Calculated properties

Crystal & Space group & System & Theory & Remark & Result \\
\hline
Ge(100)-(2×1), with one SH and one H on each dimer, and every SH on the same side of the row & - & - & HSE06//r2SCAN+rVV10 & a thin slab's edges, which may be those of its other face & valence band maximum relative to the vacuum level -5.58 eV; conduction band minimum relative to the vacuum level -3.90 eV \\
methylated amorphous SiO2 with 2.8 × 10¹⁴ Si-CH3/cm² and 1.4 × 10¹⁴ OH/cm² (SiOCH model) & - & phenylphosphonic acid adsorbed, 1.45 nm² cell & transition-state theory on optB88-vdW//r2SCAN+rVV10 & not checked against measurements; one patch of a glass that a learned potential made; the slab may have a lower form & Arrhenius activation energy of molecular desorption (250 °C) 1.54 eV; log10 of the rate constant of molecular desorption in s⁻¹ (150 °C) 0.9; log10 of the rate constant of molecular desorption in s⁻¹ (250 °C) 4.4; log10 of the rate constant of molecular desorption in s⁻¹ (350 °C) 6.8; log10 of the rate constant of molecular desorption in s⁻¹ (450 °C) 8.5 \\
SiFN(CH3)2(a) → SiN(CH3)2(a) + F(a) on the Si-terminated (112) face of the tetragonal polymorph of MoSi2 & - & - & RPBE//rev-vdW-DF2 & not checked against measurements; the surface itself rearranges & reaction energy (each species adsorbed separately) -0.14 eV \\
gas-phase reaction CH2CHC(O)CHCHCCH → CHCCHCHCO + CH2CH & - & - & ωB97M-V//PBE0-D3(BJ) & not checked against measurements & reaction enthalpy at 298 K 360.6 kJ/mol \\
α-Al2O3 & #167 & O–La complex (O_i–La_Al), charge +1, C1 symmetry, local vibrational mode: the only one, mainly a stretch of O-O & PBEsol at r2SCAN's lattice & its lab check passed, but had no case like this & harmonic wavenumber 1094 cm-1 \\
amorphous 3:1:1 indium-gallium-zinc oxide & - & O atom (neighbours In at 2.05 Å (which has 6 O), In at 2.07 Å (5 O), In at 2.09 Å (6 O)), defect-free, quenched sample 2, 1 eV broadening, energy scale calibrated to ZnO's measured peak & r2SCAN with half a core hole & such values missed their lab check; a learned potential made the glass & onset of the O K-edge absorption (where the cross-section reaches 0.25 Mb) 531.27 eV; centroid of the O K-edge absorption (over 528 to 548 eV) 538.75 eV; peak energy of the O K-edge absorption (1st of 4 peaks) 533.0 eV; peak energy of the O K-edge absorption (2nd of 4 peaks) 535.3 eV; peak energy of the O K-edge absorption (3rd of 4 peaks) 538.0 eV; peak energy of the O K-edge absorption (4th of 4 peaks) 547.2 eV \\
InGaZnO4 & #10 & H–vacancy complex (H_i–Vac_In), with its cations ordered, in its lowest form at each charge & HSE06 & the supercell may bias an open shell's anisotropy; not checked against measurements & slope of the formation energy with tensile biaxial strain in the (001) plane (charge -1, Fermi level at the valence band top) -2 meV/%; slope of the formation energy with tensile strain under uniaxial stress along [100] (charge -1, Fermi level at the valence band top) 27 meV/% \\
bare Cu(111) & - & reaction Ru(dmbd)(CO)3 → Ru(CO)3* + dmbd* (Ru(dmbd)(CO)3 = tricarbonyl(2,3-dimethylbutadiene)ruthenium) at a full inhibitor layer of pyridine (bound by pyridine → C5H4N* + ½ H2; 4.7 per nm²), 1.48 nm² cell, gas at 10 Pa & transition-state theory on optB88-vdW//r2SCAN+rVV10 & not checked against measurements; a surface atom is drawn up, over an unknown barrier; from a constrained structure, not a true saddle; with estimated vibrations & log10 of the rate constant of the reaction from the adsorbed state in s⁻¹ (250 °C) -21.5 \\